Simulation summary

α-Ga2O3 (R-3c, #167), gallium-site strontium (Sr_Ga)
functional: r2SCAN
Q_Bader(Sr), q = +3: 1.60 e
Q_Bader(Sr), q = -1: 1.55 e

Ir (Fm-3m, #225), kink in the A step (close-packed, with a square microfacet) on the (111) surface, unreconstructed (15 13 23) stepped surface with a kink every 12.2 Å and 8.9 Å terraces, averaged across the Ir atoms having 10 neighbors inside a 3.25 Å radius
functional: PBEsol
outward relaxation perpendicular to the vicinal surface relative to the bulk-terminated position: 0.06 angstrom
average bond length change relative to bulk: 0.1 %
εd − EF (occupied states only): -3.27 eV

(CH3)3CNH2 on Cp-precovered Rh(111) (1.9 Cp/nm²), A = 1.57 nm²
functional: rev-vdW-DF2
shortest adsorbate-to-substrate N–Rh bond distance: 2.18 angstrom
maximum C-C bond length within the adsorbate: 1.54 angstrom
C–N bond distance in the adsorbate: 1.50 angstrom

4H-SiC (P63mc, #186), silicon-site rhenium (Re_Si), 4H polytype, charge +1, spin 1, on the quasi-cubic site of Si, about C3v symmetry, nucleus: C with 3 Si at 1.89 to 1.91 Å and 1 Re at 1.97 Å, 1.97 Å from the atom with the most spin, mean of 3 alike
functional: r2SCAN on HSE06 geometries
remark: in a test radical the isotropic part was over 25% off the all-electron value
isotropic ¹³C hyperfine coupling constant: -8.85 MHz
b(¹³C) (where A∥ = a + 2b): -0.96 MHz

monoclinic HfO2 (P21/c, #14), silicon-magnesium pair (Si_Hf–Mg_Hf), charge -1, spin 1/2, about C1 symmetry, nucleus: Mg with 6 O at 2.06 to 2.30 Å, part of the defect, 3.1 Å from the atom with the most spin
functional: HSE06
remark: this charge is never the stable one
magnesium-25 quadrupole coupling constant eQV_zz/h: 8.84 MHz
η_EFG: 0.44
site spin magnetisation (Voronoi-cell integration): 0.001 electrons

HfZrO4 (Pc), Si on Hf's site next to Si on Hf's site, polar orthorhombic phase, Hf and Zr in alternate (001) planes, charge -1, spin 1/2, about C1 symmetry, nucleus: O with 2 Zr at 2.09 to 2.31 Å and 2 Hf at 2.18 to 2.27 Å, 3.91 Å from the atom with the most spin
functional: PBEsol on HSE06 geometries
remark: this charge is never the stable one
isotropic hyperfine parameter a for ¹⁷O: -4.13 MHz
anisotropic ¹⁷O hyperfine coupling constant b (A∥ = a + 2b): -1.59 MHz
¹⁷O quadrupolar coupling constant CQ: -1.13 MHz
site spin magnetisation (Voronoi-cell integration): 0.024 electrons

bixbyite In2O3 (Ia-3), Zn on In's site next to interstitial H, on the In site with 6 O neighbours at a mean 2.19 Å, net spin 1 μB at charge +1 and 0 μB at charge 0, in a metastable form at charge +1
functional: HSE06
remark: such values missed their lab check
ħΩ (charge +1, +1/0 configuration coordinate): 34 meV
ΔE_rel at q = 0, initial geometry q = +1: 0.60 eV
Huang–Rhys factor for lattice relaxation after the charge-state change +1 → 0, evaluated in charge state 0: 13
ħΩ (charge 0, +1/0 configuration coordinate): 37 meV
PL band width W(0 K) for electron capture by the +1 state: 0.42 eV

a-InGaZnO4 at a low density of 4.75 g/cm³, In atom (neighbours O at 2.10, 2.11 and 2.19 Å; nearest metal Ga at 3.35 Å; 2.1 Å from the defect) with the most spin in its sphere at an O vacancy holding one H (charge 0; as H on metal; the missing O was bonded to 2 In and 1 Zn; nearest metals In at 2.1 Å, Zn at 2.2 Å, In at 2.4 Å, Ga at 3.1 Å and Ga at 3.8 Å)
functional: LAK on r2SCAN geometries
remark: not checked against measurements; a learned potential made the glass; it may ionize in a larger cell; the isotropic part lacks core polarization; this form is never the stable one in HSE06
¹¹⁵In hyperfine tensor average (Axx + Ayy + Azz)/3: 6931 MHz
principal ¹¹⁵In hyperfine coupling constant of least magnitude: 6849 MHz
middle eigenvalue of the In-115 hyperfine matrix (ordered by magnitude): 6852 MHz
principal ¹¹⁵In hyperfine coupling constant of greatest magnitude: 7092 MHz

Mo (Im-3m, #229), interstitial He at the ⟨100⟩ edge dislocation, ⟨100⟩(011) slip system, dislocation line along ⟨011⟩, one defect every 8.9 Å along the dislocation
functional: PBEsol
He nearest-neighbour distance in bulk: 1.89 angstrom
q_Löwdin(He), bulk: 0.23 e

SiO2 on strained Si0.75Ge0.25(001) lattice-matched in plane to Si, Si atom (bonded to 3 O at 1.63 to 1.65 Å and 1 Si at 2.47 Å; 1.4 Å from the defect's centre; 5.9 Å into the amorphous SiO2 from the other interface) at an O vacancy (charge 0; 5.6 Å into the amorphous SiO2 from the interface) in a stack
functional: PBEsol ΔSCF on HSE06 geometries
remark: atoms' shifts narrowly missed their lab check; one small model of the interface; the alloy is an ordered stand-in; the frozen core made Si's shifts 12% too large in test molecules; includes this model's interface dipole
Si 2p CLS vs. the mean BE in the defect-free Si0.75Ge0.25 interior: 3.33 eV
ΔE_init(Si 2p) relative to the mean binding energy inside defect-free Si0.75Ge0.25: 1.45 eV
screening contribution to the Si 2p core-level shift, referenced to the average inside the Si0.75Ge0.25 without the defect: 1.88 eV

oxygen interstitial near the heterointerface of an amorphous Al2O3 film on amorphous InGa3Zn2O8, 0.8 Å into the amorphous InGa3Zn2O8 from interface 1, bonded to 1 O + 1 Zn at charge +1, bonded to 1 Al + 1 Ga + 1 Zn at charge -2, Fermi level at the VBM of amorphous InGa3Zn2O8, against O2 molecules
functional: HISS
remark: one site in one model; not checked against measurements
formation energy for a defect charge of +1: -1.32 eV
formation energy for a defect charge of 0: 1.02 eV

Q³ α-cristobalite SiO2(101) surface (4.9 SiOH nm⁻²), band of the O-H stretch of weakly hydrogen-bonded OH bonded to Si (one mode per cell) at the reacting site before the step Ta-O-H* + HfCl4 → Ta-O-HfCl3* + HCl (earlier: TaCl5 binds at O-H and loses Cl as HCl, then H2O replaces the grafted group's Cl with OH, releasing HCl (four times)), simulation cell of 1.6 nm²
functional: r2SCAN+rVV10
remark: such values missed their lab check in r2SCAN+rVV10
ν̃_harm: 3682 1/cm
harmonic wavenumber with deuterium substituted for hydrogen: 2682 1/cm